Simulation summary

According to LAK on r2SCAN geometries, an O atom (bonded to 1 In and 2 Ga; 3.32 Å from the defect) at an O vacancy holding two H (charge +2; as one H on metal and a hydroxyl; the missing O was bonded to 2 In and 1 Zn; nearest metals In at 2.0 Å, In at 2.3 Å, Zn at 2.7 Å, Ga at 3.4 Å and Ga at 3.6 Å) in amorphous InGaZnO4 (a-InGaZnO4) (remark: such values missed their lab check; a learned potential made the glass; the structure isn't a minimum in HSE06) has a quadrupole coupling C_Q of ¹⁷O of 5.39 MHz.